CaMgGe (space group P4/nmm), (001) surface by RPBE => adsorption energy of N by RPBE 0.82 eV
SiP2O7 (space group P63/m), interstitial O by r2SCAN, against HSE06's band edges => defect's donor level, below the conduction-band bottom 6.39 eV, defect's acceptor level, above the valence-band top 3.68 eV, defect's deepest level, from the nearer band edge 4.06 eV
tetragonal LiNiNbO4 (space group P4122, No. 91) by r2SCAN+U => magnetic moment 0.00 μB per atom
rhombohedral NaBa3BiO6 (space group R-3c, No. 167) by DFT (r2SCAN) => bulk modulus 82 GPa
triclinic PtC4O2N2H10Cl2 (space group P-1, No. 2) by r2SCAN+rVV10 => calculated band gap 3.08 eV
orthorhombic CuHg2BS4 (space group Pmn21, No. 31) by DFT (r2SCAN) => shear modulus 29 GPa, Young's modulus 76 GPa
tetragonal CoIr (space group I41/amd, No. 141) by DFT (r2SCAN) => bulk modulus 266 GPa
Y3Zr5N8 (space group R-3m) by DFT (r2SCAN) => bulk modulus 227 GPa
orthorhombic CrSn15O32 (space group Fmmm, No. 69) by B3LYP => calculated band gap 2.76 eV
LiBiSi2O6 (space group C2/c) by DFT (r2SCAN) => calculated band gap 4.28 eV
Mg2AlAsN4 (space group P1), (2-30) surface by DFT (r2SCAN) (remark: may be polar) => surface energy 1.73 J/m²
monoclinic Bi4RhGe5O18 (space group Pm, No. 6) by DFT (r2SCAN) => formation energy -1.46 eV per atom
orthorhombic V2O5 (space group Pnma, No. 62), tin at the vanadium position (Sn_V) by r2SCAN+rVV10, against HSE06's band edges => defect's donor level, below the conduction-band bottom 1.94 eV, defect's acceptor level, above the valence-band top 2.53 eV, defect's deepest level, from the nearer band edge 1.62 eV
tetragonal Ti4MoTe4 (space group I4/m, No. 87) by DFT (PBEsol) => density 7.19 g/cm³, energy above competing phases -7 meV/atom, states at Fermi level 0.63 per eV per atom
Ti8Sn4ON3 (space group P-3m1) by DFT (r2SCAN) => volume 14.5 Å³ per atom
monoclinic PdSiSe3 (space group C2/m, No. 12), copper interstitial (Cu_i) by the study of a defect (r2SCAN+rVV10, against HSE06's band edges, with one trapped carrier's self-interaction removed) => defect's formation energy in mid-gap, under the growth that favours it 0.72 eV, interstitial's formation energy in mid-gap, from its element 0.45 eV
monoclinic Zr2Tc3Si4 (space group C2/c, No. 15) by DFT (r2SCAN) => shear modulus 114 GPa, Young's modulus 288 GPa
monoclinic LaCoN3 (space group C2/m, No. 12), (110) facet, spin-restricted by DFT (r2SCAN) => surface energy 0.72 J/m²
tetragonal BeSnP2 (space group I-42d, No. 122) by DD-r2SCANH with spin-orbit coupling => excess of the least direct gap over the band gap by DD-r2SCANH 0.16 eV
CaFeP (space group P4/nmm) by DFT (r2SCAN) (remark: the magnetic order is undecided) => largest atomic moment 2.88 μB, magnetisation 0.65 T, size of the spin polarisation at Fermi level 38 %, lead of parallel spins over the best other order 0.0 meV per magnetic atom
Ba5Ga6O14 (space group Cmc21), (110) surface by DFT (r2SCAN) (remark: perhaps lowered by a distortion) => surface energy 0.77 J/m²
hexagonal LiTaO2 (space group P63/mmc, No. 194) by r2SCAN+U => bulk modulus 176 GPa
rhombohedral LaGdO2 (space group R-3m, No. 166), (10-14) facet by the study of adsorption in HSE06 (starting from r2SCAN's structures) => adsorption energy of OH by HSE06 -1.87 eV
cubic PdAuIn2 (space group Fm-3m, No. 225) by r2SCAN+rVV10 => shear modulus 17 GPa, Young's modulus 48 GPa
In3AsSe6 (space group Cm) by HSE06+D3 => magnetic moment 0.00 μB per atom
orthorhombic Ce3Pd6Sb5 (space group Pmmn, No. 59) by DFT (r2SCAN) => largest atomic moment 0.99 μB, magnetisation 0.00 T, size of the spin polarisation at Fermi level 0.00 %, lead of parallel spins over the best other order -38 meV per magnetic atom
Sr3Pd2P3 (space group Cmcm), (010) surface by DFT (r2SCAN) => work function 3.10 eV
orthorhombic NdCu4Si2 (space group Cmmm, No. 65) by DFT (r2SCAN) => spin polarisation of the current, negative for the minority spin 0.00 %, lowest plasma frequency of any direction 5.53 eV, highest plasma frequency of any direction 6.62 eV, resistivity times mean free path 12.0 10⁻¹⁶ Ω m², resistivity times mean free path, along the best axis 10.5 10⁻¹⁶ Ω m², resistivity times mean free path, along the worst axis 13.8 10⁻¹⁶ Ω m²
trigonal TaMo3Ga2C2 (space group P3m1, No. 156) by DFT (r2SCAN) => density 9.72 g/cm³, energy above competing phases 69 meV/atom, cohesive energy 5.95 eV/atom, states at Fermi level 0.53 per eV per atom
MgGeP2 (space group I-42d) by hybrid DFT (HSE06) => calculated band gap 2.10 eV; vs measured: MgGeP2 (sphalerite, F-43m): band gap 2.0 eV
Ca12Fe8Zr7TiSi4O48 (space group P-1), gap: own, wavelength: 589, thickness: 500 by r2SCAN+U with independent particles and r2SCAN+U's gap => spread of the onset of absorption between polarisations 0.15 eV, absorption coefficient at 589 nm 0.00 per μm, limiting solar efficiency of a film 500 nm thick 2.6 %, electronic permittivity by independent particles 4.07, Abbe number 16.6
tetragonal MnPt4Cu3 (space group I4/mmm, No. 139), (112) facet by DFT (r2SCAN) => surface energy 1.89 J/m²